First-principles data

Ni4Si3Ge (Pm), -2.25% biaxial strain in the (010) plane, other dimensions held by PET-OMat-S (machine-learned potential) => strain energy Es 13.61 meV per atom, mean biaxial stress (tension positive) -8.236 GPa
MgZn7O8 (R3m), -0.5% biaxial strain in the (10-10) plane by rigid-ion Morse (force field) => strain energy Es 0.322 meV per atom, mean biaxial stress (tension positive) -0.880 GPa
Zr2HfSnTe8, two-dimensional (2D) nanosheet, +0.8% biaxial strain in its plane by DFT (PBE) => strain energy Es 0.984 meV per atom, average in-plane stress σ2D (+ tensile, − compressive) 0.420 N/m
4H-SiC, +3% biaxial strain in the (0001) plane by DFT (PBEsol) => strain energy Es 32.35 meV per atom, mean biaxial stress (tension positive) 15.81 GPa
Ga3AlSb4 (Pmm2), +1.5% uniaxial strain along [010], other dimensions held by DFT (PBEsol) => strain energy Es 1.739 meV per atom, uniaxial stress (tension positive) 1.389 GPa
YGa3O6 (R3), -1% biaxial strain in the (0001) plane by DFT (PBE) => strain energy Es 2.633 meV per atom, mean biaxial stress (tension positive) -3.816 GPa
In2GeSiO7 (Cm), +2.4% biaxial strain in the (001) plane by DFT (PBEsol) => strain energy Es 6.719 meV per atom, mean biaxial stress (tension positive) 3.842 GPa
MnFe2 (Fmmm), +4.5% shear strain between [001] and [100] by MEAM (force field) => strain energy Es 6.758 meV per atom, shear stress σs 4.044 GPa
Bi2Te2Se, two-dimensional (2D) nanosheet, +1% biaxial strain in its plane by PET-OMat-S (machine-learned potential) => strain energy Es 1.242 meV per atom, average in-plane stress σ2D (+ tensile, − compressive) 0.592 N/m
AgCuS (Cmcm), +3% biaxial strain in the (001) plane by DFT (PBE) => strain energy Es 12.66 meV per atom, mean biaxial stress (tension positive) 3.363 GPa
TaTi2C2Si (P3m1), +3% shear strain between [1-100] and [11-20] by DFT (r2SCAN) => strain energy Es 4.029 meV per atom, shear stress σs 3.570 GPa
MnFe2Ni9 (P4/mmm), +0.5% biaxial strain in the (001) plane by MACE-MPA-0 (machine-learned potential) => strain energy Es 0.480 meV per atom, mean biaxial stress (tension positive) 1.351 GPa
HfTi2VO8 (Cmmm), +0.8% biaxial strain in the (010) plane by PET-OMat-S (machine-learned potential) => strain energy Es 2.476 meV per atom, mean biaxial stress (tension positive) 4.346 GPa
NaMgAs (P4/nmm), +2.4% biaxial strain in the (001) plane by revPBE+D3(BJ) => strain energy Es 5.936 meV per atom, mean biaxial stress (tension positive) 1.796 GPa
SnSi5C6 (P3m1), -1.5% biaxial strain in the (10-10) plane by PET-MAD-S 1.6 (machine-learned potential) => strain energy Es 7.764 meV per atom, mean biaxial stress (tension positive) -7.510 GPa
GeSi5N8 (R-3m), +1.5% biaxial strain in the (0001) plane by GFN1-xTB (tight binding) => strain energy Es 6.797 meV per atom, mean biaxial stress (tension positive) 7.658 GPa
GeSi5 (Imm2), +1% uniaxial strain along [001] by Tersoff (force field) => strain energy Es 0.613 meV per atom, uniaxial stress (tension positive) 0.967 GPa
SnGeSi4N8 (Pm), +1.2% uniaxial strain along [100] by DFT (PBE) => strain energy Es 0.976 meV per atom, uniaxial stress (tension positive) 2.319 GPa
TiPtSi (Pnma), -0.8% biaxial strain in the (001) plane by PET-OMAD-S (machine-learned potential) => strain energy Es 1.886 meV per atom, mean biaxial stress (tension positive) -2.632 GPa
rock-salt BaTe (Fm-3m), +3.6% uniaxial strain along [001] by MACE-MPA-0 (machine-learned potential) => strain energy Es 10.90 meV per atom, uniaxial stress (tension positive) 2.040 GPa
NaInS2 (R-3m), +2.4% biaxial strain in the (0001) plane, other dimensions held by PET-OMat-S+D3(BJ) (machine-learned potential) => strain energy Es 10.11 meV per atom, mean biaxial stress (tension positive) 3.120 GPa
nitratine (NaNO3), -0.5% uniaxial strain along [11-20] by DFT (r2SCAN) => strain energy Es 0.057 meV per atom, uniaxial stress (tension positive) -0.223 GPa
InGaAs2 (Cm), +1.6% uniaxial strain along [010] by DFT (LDA) => strain energy Es 1.688 meV per atom, uniaxial stress (tension positive) 1.347 GPa
CoNiSi4 (I41/amd), -0.8% uniaxial strain along [110] by MACE-MPA-0 (machine-learned potential) => strain energy Es 0.503 meV per atom, uniaxial stress (tension positive) -1.540 GPa
InGa3Se2S2 (P3m1), +3% uniaxial strain along [1-100] by r2SCAN+D4 => strain energy Es 5.958 meV per atom, uniaxial stress (tension positive) 2.591 GPa
ZnCdSn2O6 (Cm), -0.75% uniaxial strain along [001] by SevenNet-l3i5 (machine-learned potential) => strain energy Es 0.073 meV per atom, uniaxial stress (tension positive) -0.233 GPa
Ni2CuSn (Fm-3m), +1.2% uniaxial strain along [111] by PET-MAD-S 1.6 (machine-learned potential) => strain energy Es 1.256 meV per atom, uniaxial stress (tension positive) 2.525 GPa
rhombohedral FeF3 (R-3c), +3.38% shear strain between [11-20] and [1-100] by MACE-MPA-0 (machine-learned potential) => strain energy Es 2.420 meV per atom, shear stress σs 1.586 GPa
Tl9Sb2AsS9 (P3m1), +3% biaxial strain in the (11-20) plane by DFT (PBE) => strain energy Es 2.713 meV per atom, mean biaxial stress (tension positive) 0.482 GPa
Mg3CTe (Pm-3m), -1.6% biaxial strain in the (001) plane by PET-OMat-S (machine-learned potential) => strain energy Es 4.047 meV per atom, mean biaxial stress (tension positive) -2.301 GPa
WMoSi4 (P2), -0.8% biaxial strain in the (010) plane by DFT (PBEsol) => strain energy Es 2.970 meV per atom, mean biaxial stress (tension positive) -4.411 GPa
CuZn3Sn2 (Pmm2), +1% biaxial strain in the (100) plane by DFT (PBEsol) (remark: doubtful) => strain energy Es 1.200 meV per atom